SiO2-GeO2-P2O5 glass (31.8 mol% GeO2 and 2.6 mol% P2O5, balance SiO2) by r2SCAN+rVV10 (remark: a learned potential made the glass; the cells have voids; this method failed its lab check; its conductivities tend to be low) -> κAF at 100 K 0.423 W/m·K, κAF at 150 K 0.555 W/m·K, κAF at 200 K 0.639 W/m·K, κAF at 250 K 0.698 W/m·K, κAF at 400 K 0.802 W/m·K, κAF at 500 K 0.840 W/m·K
amorphous Sb12Ge7Se81 by r2SCAN+rVV10 (remark: a learned potential made the glass; this method failed its lab check; its conductivities tend to be low) -> κAF at 100 K 0.123 W/m·K, κAF at 150 K 0.129 W/m·K, κAF at 200 K 0.131 W/m·K, κAF at 250 K 0.132 W/m·K, κAF at 400 K 0.133 W/m·K, κAF at 500 K 0.134 W/m·K
amorphous Hf36La26Si26Ti12 oxide by r2SCAN+rVV10 (remark: a learned potential made the glass; this method failed its lab check; its conductivities tend to be low) -> κAF at 600 K 0.793 W/m·K
Ge44In11Se26Te19 glass by r2SCAN+rVV10 (remark: a learned potential made the glass; this method failed its lab check; its conductivities tend to be low) -> κAF at 600 K 0.200 W/m·K
Ti0.88Y0.12O1.94 glass by r2SCAN+rVV10 (remark: a learned potential made the glass; this method failed its lab check; its conductivities tend to be low) -> κAF at 100 K 0.519 W/m·K, κAF at 150 K 0.770 W/m·K, κAF at 200 K 0.953 W/m·K, κAF at 250 K 1.08 W/m·K, κAF at 400 K 1.29 W/m·K, κAF at 500 K 1.36 W/m·K
Sb30Se32Te38 glass by r2SCAN+rVV10 (remark: a learned potential made the glass; this method failed its lab check; its conductivities tend to be low) -> κAF at 600 K 0.158 W/m·K
As13Sb10Se24Te53 glass by r2SCAN+rVV10 (remark: a learned potential made the glass; this method failed its lab check; its conductivities tend to be low) -> κAF at 100 K 0.134 W/m·K, κAF at 150 K 0.139 W/m·K, κAF at 200 K 0.140 W/m·K, κAF at 250 K 0.141 W/m·K, κAF at 400 K 0.142 W/m·K, κAF at 500 K 0.143 W/m·K
Ta2O5-TiO2-Bi2O3 glass (37 mol% Ta2O5 and 11.1 mol% Bi2O3, balance TiO2) by r2SCAN+rVV10 (remark: a learned potential made the glass; this method failed its lab check; its conductivities tend to be low) -> κAF at 600 K 0.869 W/m·K
Ge8P7S31Se54 glass by r2SCAN+rVV10 (remark: a learned potential made the glass; this method failed its lab check; its conductivities tend to be low) -> κAF at 100 K 0.116 W/m·K, κAF at 150 K 0.122 W/m·K, κAF at 200 K 0.124 W/m·K, κAF at 250 K 0.126 W/m·K, κAF at 400 K 0.127 W/m·K, κAF at 500 K 0.128 W/m·K
In2O3-Ga2O3-HfO2 glass (23 mol% HfO2 and 20.4 mol% Ga2O3, balance In2O3) by r2SCAN+rVV10 (remark: a learned potential made the glass; this method failed its lab check; its conductivities tend to be low) -> κAF at 600 K 0.892 W/m·K
Al2O3-doped HfO2 glass (17 mol% Al2O3) by r2SCAN+rVV10 (remark: a learned potential made the glass; this method failed its lab check; its conductivities tend to be low) -> κAF at 600 K 1.03 W/m·K
SnO2-Ga2O3-ZnO-Al2O3 glass (27.3 mol% ZnO, 13.7 mol% Ga2O3 and 10.6 mol% Al2O3, balance SnO2) by r2SCAN+rVV10 (remark: a learned potential made the glass; this method failed its lab check; its conductivities tend to be low) -> κAF at 600 K 0.954 W/m·K
MgO-ZnO-Ga2O3-HfO2 glass (32.8 mol% ZnO, 21.5 mol% HfO2 and 13 mol% Ga2O3, balance MgO) by r2SCAN+rVV10 (remark: a learned potential made the glass; this method failed its lab check; its conductivities tend to be low) -> κAF at 100 K 0.411 W/m·K, κAF at 150 K 0.566 W/m·K, κAF at 200 K 0.676 W/m·K, κAF at 250 K 0.753 W/m·K, κAF at 400 K 0.873 W/m·K, κAF at 500 K 0.909 W/m·K
ZrO2-BaO glass (44 mol% BaO, balance ZrO2) by r2SCAN+rVV10 (remark: a learned potential made the glass; this method failed its lab check; its conductivities tend to be low) -> κAF at 600 K 0.688 W/m·K
La2O3-Nb2O5 glass (37 mol% Nb2O5, balance La2O3) by r2SCAN+rVV10 (remark: a learned potential made the glass; this method failed its lab check; its conductivities tend to be low) -> κAF at 600 K 0.807 W/m·K
SiO2-SrO-K2O glass (22.8 mol% SrO and 8.7 mol% K2O, balance SiO2) by r2SCAN+rVV10 (remark: a learned potential made the glass; this method failed its lab check; its conductivities tend to be low) -> κAF at 100 K 0.375 W/m·K, κAF at 150 K 0.479 W/m·K, κAF at 200 K 0.551 W/m·K, κAF at 250 K 0.602 W/m·K, κAF at 400 K 0.697 W/m·K, κAF at 500 K 0.733 W/m·K
Ta2O5-TiO2 glass (46.2 mol% TiO2, balance Ta2O5) by r2SCAN+rVV10 (remark: a learned potential made the glass; this method failed its lab check; its conductivities tend to be low) -> κAF at 600 K 0.884 W/m·K
Ta0.83Al0.17O2.33 glass by r2SCAN+rVV10 (remark: a learned potential made the glass; this method failed its lab check; its conductivities tend to be low) -> κAF at 600 K 0.792 W/m·K
amorphous Si54H46 at 1.951 g/cm³ by r2SCAN+rVV10 (remark: a learned potential made the glass; this method failed its lab check; its conductivities tend to be low) -> κAF at 600 K 0.577 W/m·K
TiO2-SiO2-GeO2-La2O3 glass (15.5 mol% SiO2, 9.3 mol% GeO2 and 3.1 mol% La2O3, balance TiO2) by r2SCAN+rVV10 (remark: a learned potential made the glass; this method failed its lab check; its conductivities tend to be low) -> κAF at 600 K 1.18 W/m·K
Al2O3-SiO2-Y2O3 glass (34.6 mol% Al2O3 and 19.2 mol% Y2O3, balance SiO2) by r2SCAN+rVV10 (remark: a learned potential made the glass; this method failed its lab check; its conductivities tend to be low) -> κAF at 100 K 0.447 W/m·K, κAF at 150 K 0.638 W/m·K, κAF at 200 K 0.775 W/m·K, κAF at 250 K 0.872 W/m·K, κAF at 400 K 1.04 W/m·K, κAF at 500 K 1.09 W/m·K
amorphous Zn54Mg27Al19 oxide by r2SCAN+rVV10 (remark: a learned potential made the glass; this method failed its lab check; its conductivities tend to be low) -> κAF at 600 K 1.02 W/m·K
ZrO2-MgO-La2O3 glass (31.2 mol% MgO and 7.5 mol% La2O3, balance ZrO2) by r2SCAN+rVV10 (remark: a learned potential made the glass; this method failed its lab check; its conductivities tend to be low) -> κAF at 100 K 0.450 W/m·K, κAF at 150 K 0.652 W/m·K, κAF at 200 K 0.795 W/m·K, κAF at 250 K 0.893 W/m·K, κAF at 400 K 1.04 W/m·K, κAF at 500 K 1.08 W/m·K
As45Ge20Se35 glass by r2SCAN+rVV10 (remark: a learned potential made the glass; this method failed its lab check; its conductivities tend to be low) -> κAF at 600 K 0.173 W/m·K